Simulation summary

ruthenium monosilicide (Pm-3m, No. 221), interstitial Li by optB86b-vdW on r2SCAN geometries (remark: not checked against measurements; it pushes an atom of Si off its site) => Li defect formation energy (reference: elemental bulk Li) 4.80 eV
an extra Au atom in amorphous SiO2, charge 0, mean over cells' lowest sites by DD-PBE0 on r2SCAN geometries (remark: not checked against measurements; a learned potential made the glass) => E_sol (ref. free Au atom) 0.08 eV
one extra Sc atom in organosilicate glass (SiCOH) with a 1:1 methyl:Si ratio, total charge +1, EF halfway between the band edges, sample mean over cells with the metal at each cell's lowest-energy site by r2SCAN (remark: not checked against measurements; the glass is a bond-switching model) => formation energy in the Sc-rich limit (bulk Sc reference) -0.26 eV, E_sol (ref. free Sc atom) -4.27 eV
BSG (Si30B8O72, B:Si = 4:15), one He atom, energetically preferred site in one glass model, centered 2.92 Å from the nearest atom of the unperturbed network, closest approach He–O at 2.93 Å by PBE0-D3(BJ) on r2SCAN+rVV10 geometries (remark: not checked against measurements; the glass is a bond-switching model) => incorporation energy relative to the isolated gas species (negative if bound) -0.04 eV
purple plague (Fm-3m, No. 225), Si incorporated on the Au sublattice, Δμi ≤ 0 and vacancy E_f ≥ 0 as the only bounds on the rich limits, no limits from other compounds by PBEsol on r2SCAN geometries (remark: not checked against measurements) => solution energy of Si under Au-rich conditions, relative to bulk Si 1.43 eV, solution energy of Si under Al-rich conditions, relative to bulk Si 0.07 eV
tantalum carbide (Fm-3m, No. 225), interstitial vanadium by RPBE on r2SCAN geometries (remark: not checked against measurements) => V defect formation energy (reference: elemental bulk V) 7.58 eV
an extra Y atom in amorphous Ti42Si8N50, relaxed from the largest voids, mean over sites by PBEsol on r2SCAN geometries (remark: not checked against measurements; a learned potential made the glass; the glass settled further at some sites) => formation energy in the Y-rich limit (bulk Y reference) -1.97 eV
ruthenium (P63/mmc, No. 194), Be on a lattice site by RPBE on r2SCAN geometries (remark: not checked against measurements) => Be defect formation energy (reference: elemental bulk Be) 0.42 eV
Ta5N6 (P63/mcm), O trapped at a vacancy of Ta, the lowest of the inequivalent Ta sites, O next to 2 Ta and 4 N, including the vacancy's formation, O taken from O2 gas, removed Ta referred to the pure element by r2SCAN (remark: not checked against measurements; the real crystal is probably full of vacancies, unlike this ideal one; a site further from the vacancy may bind it more) => solution energy E_sol excluding zero-point energy 0.64 eV, dissolution energy including zero-point vibrational energy 0.69 eV
tantalum hemicarbide (P-3m1, No. 164), Bi incorporated on the Ta sublattice, Δμi ≤ 0 and vacancy E_f ≥ 0 as the only bounds on the rich limits, no limits from other compounds by RPBE on r2SCAN geometries (remark: not checked against measurements) => solution energy of Bi under Ta-rich conditions, relative to bulk Bi 5.29 eV, solution energy of Bi under C-rich conditions, relative to bulk Bi 4.30 eV
niobium disilicide (P6222, No. 180), interstitial vanadium by r2SCAN (remark: not checked against measurements) => V defect formation energy (reference: elemental bulk V) 3.31 eV
rhodium aluminide (Pm-3m, No. 221), Os incorporated on the Al sublattice, Δμi ≤ 0 and vacancy E_f ≥ 0 as the only bounds on the rich limits, no limits from other compounds by optB86b-vdW on r2SCAN geometries (remark: not checked against measurements) => solution energy of Os under Rh-rich conditions, relative to bulk Os 2.46 eV, solution energy of Os under Al-rich conditions, relative to bulk Os 4.19 eV
Ta (P42/mnm), S trapped at a vacancy, the lowest of the inequivalent Ta sites, S next to 8 Ta, including the vacancy's formation, S taken from H2S with release of H2 by PBEsol on rescaled r2SCAN geometries (remark: not checked against measurements) => solution energy E_sol excluding zero-point energy -0.64 eV, E_sol incl. r2SCAN ZPE -0.73 eV
TiSi2 (Fddd), Ir on Ti's site, rich limits set by the pure elements or spontaneous vacancies, ignoring other compounds by PBEsol on r2SCAN geometries (remark: not checked against measurements) => solution energy of Ir under Ti-rich conditions, relative to bulk Ir 0.70 eV, solution energy of Ir under Si-rich conditions, relative to bulk Ir -1.31 eV
Mo3Si (Pm-3n), In on Si's site by PBEsol on r2SCAN geometries (remark: not checked against measurements) => solution energy of In relative to bulk In and bulk Si 2.25 eV
TiAlN2 (I41/amd, No. 141), interstitial Os, ordered alloy by r2SCAN (remark: not checked against measurements) => Os defect formation energy (reference: elemental bulk Os) 10.55 eV
interstitial Ag in p-OSG (SiCOH), CH3/Si = 2/3, total charge +1, EF halfway between the band edges, sample mean over cells with the metal at each cell's lowest-energy site by DD-PBE0 on r2SCAN geometries (remark: not checked against measurements; the glass is a bond-switching model) => E_sol (ref. free Ag atom) -1.35 eV
Ta2N (P-31m), interstitial Mg by r2SCAN (remark: not checked against measurements) => Mg defect formation energy (reference: elemental bulk Mg) 8.21 eV
one excess Ir atom in organosilicate low-k dielectric (SiCOH) with 1/4 of bridges as CH2, total charge +3, EF halfway between the band edges, sample mean over cells with the metal at each cell's lowest-energy site by DD-PBE0 on r2SCAN geometries (remark: not checked against measurements; the glass is a bond-switching model) => E_sol (ref. free Ir atom) 4.92 eV
niobium (Im-3m, No. 229), Na on a lattice site by PBEsol on r2SCAN geometries (remark: not checked against measurements) => Na defect formation energy (reference: elemental bulk Na) 3.07 eV
interstitial Nb in amorphous Si3N4, total charge +4, EF halfway between the band edges, sample mean over cells with the metal at each cell's lowest-energy site by r2SCAN+rVV10 on r2SCAN geometries (remark: not checked against measurements; a learned potential made the glass; the guest binds to a flaw of the glass in some cells) => formation energy in the Nb-rich limit (bulk Nb reference) 4.87 eV, E_sol (ref. free Nb atom) -1.90 eV
vitreous Zr2Al2O7, one Ar atom, energetically preferred site in one glass model, centered 1.25 Å from the nearest atom of the unperturbed network, closest approach Ar–Al at 2.37 Å by PBE0-D3(BJ) on r2SCAN+rVV10 geometries (remark: not checked against measurements; a learned potential made the glass; bonds of the glass change) => incorporation energy relative to the isolated gas species (negative if bound) 2.67 eV
interstitial Ru in amorphous Y2O3, total charge +1, EF halfway between the band edges, sample mean over cells with the metal at each cell's lowest-energy site by HSE06 on r2SCAN geometries (remark: not checked against measurements; a learned potential made the glass; the glass settled further in some cells) => E_sol (ref. free Ru atom) -3.15 eV
titanium monosilicide (Pnma, No. 62), interstitial P, lowest-energy site, P coordinated by 4 Ti and 4 Si, relative to gas-phase P2 by r2SCAN (remark: not checked against measurements) => solution energy E_sol excluding zero-point energy 2.09 eV, dissolution energy including zero-point vibrational energy 2.13 eV